First-principles data

According to B3PW91, a neutral vacant O site (site 3 of 4) in Pb2UTeO8 [P21/c, No. 14] (24-atom supercell) has a cell spin magnetic moment of 2 Bohr magnetons and a largest atomic spin magnetic moment of 1.503 Bohr magnetons.

At the DFT (PBEsol) level, a neutral vacant Cl site in Bi2MnMgS4Cl2 [C2/m, No. 12] (30-atom cell, chemical potentials of the pure elements) (remark: not the ground state) shows a formation enthalpy of 3.29 eV.

According to r2SCAN meta-GGA, a neutral Sc vacancy (15-fold site) in Sc5Si3 [P63/mcm] (32-atom cell) has a mean outward displacement of first-shell atoms from the defect site of 0.012 angstrom and a greatest distance moved by any host atom of 0.160 angstrom.

According to HSE06 hybrid DFT, the (100) surface of Na2KP [Pmmn, No. 59] (14.7 Å thick film) has a ⟨dNN⟩ of 2.973 angstrom, a distance between the top and bottom atomic planes of the slab of 12.54 angstrom and a min. internuclear distance of 2.746 angstrom.

According to r2SCAN meta-GGA, Li on the Zn site in Zn4CuIr3 [I4/mmm, No. 139] (doped with 6.25% lithium) has a density of states within about 0.4 eV of the Fermi energy of 0.423 states/eV per atom.

According to r2SCAN meta-GGA, Cd substituting for Ru in Ru2Al3 [I4/mmm] (1 in 10) has a density of states within about 0.4 eV of the Fermi energy of 0.256 states/eV per atom.

According to BEEF-vdW, a neutral Pt antisite on the Cu site (site 2 of 3) in Cu5AuPt6 [Immm, No. 71] (36-atom cell, chemical potentials of the pure elements) (remark: doubtful: it includes the strain energy of another functional's geometry) has a formation enthalpy of 0.46 eV.

At the HSE06 hybrid DFT level, InCdRbI6 [P312, No. 149] shows an E_form of -0.94 eV per atom.